{"compound": "Cu2InS3", "space_group": "Cc, monoclinic", "method": "r2SCAN", "mean Bader basin volume V_Bader of Cu [Å3]": 13.5, "mean Bader basin volume V_Bader of In [Å3]": 18.4, "mean Bader basin volume V_Bader of S [Å3]": 24.5}
{"compound": "Ge2Hg3K2Se8", "space_group": "Aea2, orthorhombic", "method": "r2SCAN+rVV10", "mean Bader basin volume V_Bader of K [Å3]": 21.2, "mean Bader basin volume V_Bader of Hg [Å3]": 26.5, "mean Bader basin volume V_Bader of Ge [Å3]": 15.2, "mean Bader basin volume V_Bader of Se [Å3]": 34.3}
{"compound": "Cd2Rb5Tl11", "space_group": "Amm2, orthorhombic", "method": "r2SCAN", "mean Bader basin volume V_Bader of Rb [Å3]": 35.6, "mean Bader basin volume V_Bader of Cd [Å3]": 21.9, "mean Bader basin volume V_Bader of Tl [Å3]": 40.0}
{"compound": "Cl5Cs2FGe", "space_group": "I4mm, tetragonal", "method": "r2SCAN+rVV10", "mean Bader basin volume V_Bader of Cs [Å3]": 36.0, "mean Bader basin volume V_Bader of Ge [Å3]": 8.2, "mean Bader basin volume V_Bader of Cl [Å3]": 30.0, "mean Bader basin volume V_Bader of F [Å3]": 17.8}
{"compound": "Ag4InZn", "space_group": "C2/m, monoclinic", "method": "r2SCAN", "mean Bader basin volume V_Bader of Ag [Å3]": 18.1, "mean Bader basin volume V_Bader of Zn [Å3]": 14.3, "mean Bader basin volume V_Bader of In [Å3]": 18.7}
{"compound": "Ga8In6Sn", "space_group": "R-3, rhombohedral", "method": "r2SCAN", "mean Bader basin volume V_Bader of In [Å3]": 24.8, "mean Bader basin volume V_Bader of Ga [Å3]": 22.0, "mean Bader basin volume V_Bader of Sn [Å3]": 29.8}
{"compound": "C12H10N6", "space_group": "P-1, triclinic", "method": "r2SCAN+rVV10", "mean Bader basin volume V_Bader of C [Å3]": 9.7, "mean Bader basin volume V_Bader of H [Å3]": 5.7, "mean Bader basin volume V_Bader of N [Å3]": 14.5}
{"compound": "RaPbZrTiO6", "space_group": "P4mm", "method": "r2SCAN", "mean Bader basin volume V_Bader of Ra [Å3]": 24.1, "mean Bader basin volume V_Bader of Pb [Å3]": 20.9, "mean Bader basin volume V_Bader of Zr [Å3]": 10.7, "mean Bader basin volume V_Bader of Ti [Å3]": 7.0, "mean Bader basin volume V_Bader of O [Å3]": 13.4}
{"compound": "HfTaNb2", "space_group": "Fm-3m", "method": "r2SCAN", "mean Bader basin volume V_Bader of Hf [Å3]": 16.3, "mean Bader basin volume V_Bader of Ta [Å3]": 20.8, "mean Bader basin volume V_Bader of Nb [Å3]": 19.2}
{"compound": "Y6MnSi2S14", "space_group": "P3", "method": "r2SCAN", "mean Bader basin volume V_Bader of Y [Å3]": 14.5, "mean Bader basin volume V_Bader of Mn [Å3]": 10.9, "mean Bader basin volume V_Bader of Si [Å3]": 5.3, "mean Bader basin volume V_Bader of S [Å3]": 26.4}
{"compound": "La2Ni3Si5", "space_group": "Ibam, orthorhombic", "method": "r2SCAN", "mean Bader basin volume V_Bader of La [Å3]": 19.6, "mean Bader basin volume V_Bader of Ni [Å3]": 14.4, "mean Bader basin volume V_Bader of Si [Å3]": 16.0}
{"compound": "Mg4RhPd2Au", "space_group": "R-3m", "method": "r2SCAN", "mean Bader basin volume V_Bader of Mg [Å3]": 5.4, "mean Bader basin volume V_Bader of Rh [Å3]": 26.8, "mean Bader basin volume V_Bader of Pd [Å3]": 24.7, "mean Bader basin volume V_Bader of Au [Å3]": 28.5}
{"compound": "Y2HfO5", "space_group": "P21/c", "method": "r2SCAN", "mean Bader basin volume V_Bader of Y [Å3]": 12.3, "mean Bader basin volume V_Bader of Hf [Å3]": 11.2, "mean Bader basin volume V_Bader of O [Å3]": 14.0}
{"compound": "C10H12N4O5S2Zn", "space_group": "C2/c, monoclinic", "method": "r2SCAN+rVV10", "mean Bader basin volume V_Bader of Zn [Å3]": 10.6, "mean Bader basin volume V_Bader of C [Å3]": 8.0, "mean Bader basin volume V_Bader of O [Å3]": 16.5, "mean Bader basin volume V_Bader of N [Å3]": 15.1, "mean Bader basin volume V_Bader of H [Å3]": 4.2, "mean Bader basin volume V_Bader of S [Å3]": 26.1}
{"compound": "Ga4Sc2Y", "space_group": "I4/mmm, tetragonal", "method": "r2SCAN", "mean Bader basin volume V_Bader of Y [Å3]": 17.2, "mean Bader basin volume V_Bader of Sc [Å3]": 12.2, "mean Bader basin volume V_Bader of Ga [Å3]": 24.4}
{"compound": "AcNpO4", "space_group": "C2/c, monoclinic", "method": "r2SCAN+U", "mean Bader basin volume V_Bader of Ac [Å3]": 21.0, "mean Bader basin volume V_Bader of Np [Å3]": 15.8, "mean Bader basin volume V_Bader of O [Å3]": 14.4}
{"compound": "GePtU", "space_group": "Pnma, orthorhombic", "method": "r2SCAN", "mean Bader basin volume V_Bader of U [Å3]": 20.3, "mean Bader basin volume V_Bader of Pt [Å3]": 22.7, "mean Bader basin volume V_Bader of Ge [Å3]": 17.3}
{"compound": "Na2TlLaBr6", "space_group": "R3", "method": "r2SCAN+rVV10", "mean Bader basin volume V_Bader of Na [Å3]": 9.6, "mean Bader basin volume V_Bader of Tl [Å3]": 33.4, "mean Bader basin volume V_Bader of La [Å3]": 22.3, "mean Bader basin volume V_Bader of Br [Å3]": 42.6}
{"compound": "La6YAg5", "space_group": "Cmmm", "method": "r2SCAN", "mean Bader basin volume V_Bader of La [Å3]": 26.4, "mean Bader basin volume V_Bader of Y [Å3]": 24.2, "mean Bader basin volume V_Bader of Ag [Å3]": 32.3}
{"compound": "In3Te8TiY3", "space_group": "R-3m, rhombohedral", "method": "r2SCAN+rVV10", "mean Bader basin volume V_Bader of Y [Å3]": 16.5, "mean Bader basin volume V_Bader of In [Å3]": 27.6, "mean Bader basin volume V_Bader of Ti [Å3]": 12.0, "mean Bader basin volume V_Bader of Te [Å3]": 43.2}
{"compound": "BaCuO2", "space_group": "P4/mmm", "method": "r2SCAN", "mean Bader basin volume V_Bader of Ba [Å3]": 22.2, "mean Bader basin volume V_Bader of Cu [Å3]": 12.8, "mean Bader basin volume V_Bader of O [Å3]": 12.7}
{"compound": "AlCoPdZr", "space_group": "F-43m, cubic", "method": "r2SCAN", "mean Bader basin volume V_Bader of Zr [Å3]": 13.1, "mean Bader basin volume V_Bader of Co [Å3]": 16.7, "mean Bader basin volume V_Bader of Pd [Å3]": 22.2, "mean Bader basin volume V_Bader of Al [Å3]": 10.3}
{"compound": "Ni2YZn10", "space_group": "Cmcm, orthorhombic", "method": "r2SCAN", "mean Bader basin volume V_Bader of Y [Å3]": 15.3, "mean Bader basin volume V_Bader of Ni [Å3]": 13.7, "mean Bader basin volume V_Bader of Zn [Å3]": 14.4}
{"compound": "Br2Cl4Cs2Pa", "space_group": "C2/m, monoclinic", "method": "r2SCAN+rVV10", "mean Bader basin volume V_Bader of Cs [Å3]": 37.8, "mean Bader basin volume V_Bader of Pa [Å3]": 19.8, "mean Bader basin volume V_Bader of Br [Å3]": 38.4, "mean Bader basin volume V_Bader of Cl [Å3]": 33.0}